Computed values

When the (103) surface of BaCo2P2 in I4/mmm (no spin) is calculated with r²SCAN, the surface energy is 0.96 J/m².
When the hexagonal Be5CuZr3 (10-11) surface in P-62m, #189 is calculated with r²SCAN, the surface energy is 2.18 J/m².
When the monoclinic O5SiSnZn (001) surface in P2_1/m, #11 is calculated with r²SCAN, the surface energy is 1.19 J/m².
When the (100) surface of Cu2Mo4O13 in P-1 is calculated with r²SCAN, the surface energy is 0.29 J/m².
When the orthorhombic MnSi6V2 (001) surface in C222, #21 is calculated with r²SCAN, the surface energy is 1.84 J/m².
When the orthorhombic AuNa3O2 (122) surface in Ibam, #72 is calculated with r²SCAN (remark: may be polar), the surface energy is 0.68 J/m².
When the rhombohedral B6Ba3Ca2N12Na2Sr3 (12-32) surface in R-3m, #166 is calculated with r²SCAN (remark: may be polar), the surface energy is 1.07 J/m².
When the rhombohedral BHf2N (01-18) surface in R-3m, #166 is calculated with r²SCAN, the surface energy is 1.92 J/m².
We ran r²SCAN on the triclinic Ag15O42Ta14 (010) surface in P-1, #2 and found that its surface energy is 0.79 J/m².
When the tetragonal Ag2Hg2NbSnZr14 (130) surface in P4_2/m, #84 is calculated with r2SCAN+rVV10, the surface energy is 2.09 J/m².
We ran r2SCAN+rVV10 on the tetragonal Br4CdPb (001) surface in I4_1/a, #88 and found that its surface energy is 0.27 J/m².
We ran r²SCAN on the trigonal AgO6SbTe (0001) surface in P-31c, #163 and found that its surface energy is 0.35 J/m².
When the orthorhombic BaGeSi3Sr (210) surface in Pnma, #62 is calculated with r²SCAN, the surface energy is 0.54 J/m².
When the KSbO3-type potassium bismuthate (100) surface is calculated with r²SCAN, the surface energy is 0.85 J/m².
We ran r²SCAN on the tetragonal trinickel phosphide (001) surface (no spin) and found that its surface energy is 1.92 J/m².
When the AuCu3-type Ga3Ho (211) surface is calculated with r²SCAN, the surface energy is 0.78 J/m².
When the (001) surface of InCl in Cmcm is calculated with r2SCAN+rVV10, the surface energy is 0.23 J/m².
We ran r²SCAN on the tetragonal Al5Ni4 (001) surface in I4/mmm, #139 (no spin) and found that its surface energy is 1.40 J/m².
When the triclinic GaSe2 (-122) surface in P-1, #2 is calculated with r2SCAN+rVV10, the surface energy is 0.27 J/m².
When the orthorhombic NbNi6Zr (001) surface in Pmm2, #25 (no spin) is calculated with GGA-PBEsol, the surface energy is 2.35 J/m².
When the hexagonal Cu2O3Si (11-20) surface in P6/mmm, #191 is calculated with r²SCAN (remark: may be polar), the surface energy is 0.49 J/m².
When the rhombohedral Ca2Ge3O8 (11-20) surface in R-3c, #167 is calculated with r²SCAN, the surface energy is 0.95 J/m².
We ran r²SCAN on the orthorhombic Be11NiSe12 (001) surface in Fdd2, #43 (remark: perhaps lowered by a distortion) and found that its surface energy is 0.07 J/m².
When the (0001) surface of SrZr2CN2 in P-3m1 is calculated with r²SCAN, the surface energy is 1.56 J/m².